Calculated properties

According to Boltzmann equation in PET-MAD, on a structure that the potential relaxed and DFT didn't, BaCd₂P₂ (P3̄m1, trigonal) (temperature: 300) has an off-diagonal fraction κOD/κL at room temperature (phonon Boltzmann transport, MLFF) of 1 %, a relative contribution of four-phonon processes to the scattering of heat-carrying modes at room temperature, from the Boltzmann transport equation with a machine-learned potential of 21 % and a thermal-conductivity-weighted median phonon mean free path at room temperature from the BTE with a machine-learning interatomic potential of 41.7 nm.

According to r2SCAN+rVV10, ReGaSi (P4/nmm, tetragonal) has a calculated electronic band gap of 0.32 eV.

According to r²SCAN, α-HfNI has a VB1–VB2 splitting at the VBM of 0.25 eV, a closest approach in energy of the next band to the lowest conduction band in the vicinity of the CBM of 1.53 eV, a minimum splitting between the top two valence bands near the VBM of 0.20 eV and a mean in-plane me* (r²SCAN) of 0.31 m_e.

According to DD-r2SCANH with spin-orbit coupling, Li2CeBr2Cl4 (C2/m) has a smallest vertical gap relative to the band gap Eg, both from DD-r2SCANH of 0.05 eV.

At the a calculation of effective masses (r2SCAN on HSE06's structure, without spin-orbit coupling) level, Li₂CaO₂ (P3̄m1, trigonal) shows a minimum eigenvalue of the hole effective-mass tensor of 1.59 m_e, a largest principal effective mass of holes of 2.88 m_e, a VB1–VB2 splitting at the VBM of 0.00 eV, a closest approach in energy of the next band to the lowest conduction band in the vicinity of the CBM of 2.60 eV and a minimum splitting between the top two valence bands near the VBM of 0.00 eV.

At the r²SCAN level, PbInCl₃ (R3c, rhombohedral) shows a magnetic moment per atom of 0.00 μB per atom.

At the r2SCAN+rVV10 level, Tl₂PbSiTe₄ (I4̄2m, tetragonal) (remark: without LO-TO splitting) shows a highest Γ-point phonon frequency of 329 1/cm.

At the r2SCAN+rVV10 level, HfPb (Fm-3m) shows a calculated electronic band gap of 0.00 eV.

At the r2SCAN+rVV10 level, Na₃BiO₄ (P2/c, monoclinic) shows a density of 5.56 g cm⁻³ and a cohesive energy (E_coh) of 3.74 eV atom⁻¹.

At the r²SCAN level, LiMg₂Sn₂ (I4/mmm, tetragonal) shows a volume per atom of 23.0 Å³/atom.

According to r²SCAN, Sc₂O₃ (R3̄c, rhombohedral) has a lattice thermal conductivity along the most conductive direction at room temperature (BTE, r2SCAN) of 15.54 W/m·K, a mean free path above which phonons carry half of the heat at room temperature (Boltzmann transport, r²SCAN) of 50.7 nm, an isotropic average of the lattice thermal conductivity tensor at room temperature without isotopic disorder (phonon Boltzmann equation, r2SCAN meta-GGA) of 15.53 W/m·K and a r2SCAN BTE 4ph share of heat-carrying phonon scattering at room temperature of 4 %.

According to r²SCAN, LiCaMg₃Ge₃ (Pmm2, orthorhombic) has a volume per atom of 21.3 Å³/atom.

At the r2SCAN+rVV10 level, BaSn(BO₃)₂ (R3̄, rhombohedral) (remark: without LO-TO splitting) shows a highest Γ-point phonon frequency of 1244 1/cm.

According to r²SCAN, Mo5Si6 (I4/mmm) has a bandwidth of hyperbolic dispersion of 0.00 eV, a chroma in the L*a*b* color space of 17, a lightness L* of 79, an a* of 5, a CIE 1976 colour parameter b* of 17 and a smallest principal value of ħω_p of 3.68 eV.

At the r2SCAN+rVV10 level, NaSnP (P3m1, trigonal) (remark: without LO-TO splitting) shows a highest Γ-point phonon frequency of 315 1/cm.

At the HSE level, BeAs₂ (C222₁, orthorhombic) shows a calculated electronic band gap of 1.56 eV.